First-principles data

Calculations on a neutral Pd vacancy in Pd₆TiHf in P6₃/mmc (under palladium-rich conditions) with r²SCAN yield a formation energy E_f of 2.13 eV.

Calculations on a neutral O vacancy in Sm₂Ge₂O₇ in P4₁2₁2 (under oxygen-rich conditions) with r²SCAN yield a formation energy E_f of 3.91 eV.

Calculations on a neutral Hf vacancy in Hf₂Sb in I4/mmm (under hafnium-rich conditions) with PBEsol yield a formation energy E_f of 0.94 eV.

With r²SCAN, we obtain for a neutral Mg vacancy in Mg2Ni3Pt in R-3m (Mg-rich) a formation energy E_f of 2.17 eV.